{"compound": "the gas-phase ion-pair formation e⁻ + GeH2(SiH3) → GeH(SiH3)⁺ (rearranged) + H⁻ + e⁻", "method": "ωB97M-V//ωB97X-D3(BJ)", "remark": "not checked against measurements", "thermochemical threshold at 0 K [eV]": 9.64}
{"compound": "amorphous InGaZnO4 of low density (5.53 g/cm³)", "system": "O atom (bonded to 2 In and 1 Ga; 2.80 Å from the defect) at an O vacancy (charge 0; the missing O was bonded to 3 In and 1 Ga; nearest metals In at 1.5 Å, Ga at 1.8 Å, In at 2.6 Å, In at 2.7 Å and Ga at 3.2 Å)", "method": "LAK on r2SCAN geometries", "remark": "such values missed their lab check; a learned potential made the glass; includes a lasting rearrangement of the glass", "¹⁷O quadrupolar coupling constant C_Q [MHz]": 6.14}